Simulation summary

Formula & Symmetry & Case & Functional & avg. 1NN radial relaxation around the defect (+ outward, − inward) [Å] & max. displacement of host atoms [Å] \\
\hline
Ga$_2$Ir$_2$La & I4/mmm, No. 139 & neutral La on the Ga site (La$_{Ga}$), 25-atom simulation cell & r²SCAN & 0.170 & 0.414 \\